* LiMnAs in P4/nmm: DFT (PBEsol) net magnetization 0.51 Bohr magnetons per atom